Calculated properties

When NbTiSrBaO6 in F-43m, #216 is calculated with AM05, the formation energy is -3.15 eV per atom.
We ran RPBE on NiIrSi2 in Pmm2, #25 (remark: doubtful: it includes the strain energy of another functional's geometry) and found that its formation energy is -0.47 eV per atom.
When SnGeSb2Se2Te3 in Cm, #8 is calculated with SevenNet-0 (machine-learned potential), the formation energy is -0.20 eV per atom.
We ran revPBE on alpha-cristobalite SiO2 in P41212 (remark: doubtful: it includes the strain energy of another functional's geometry) and found that its formation energy is -2.56 eV per atom. As measured, it has a formation enthalpy of -904.55 kJ/mol (low cristobalite (α), 298 K).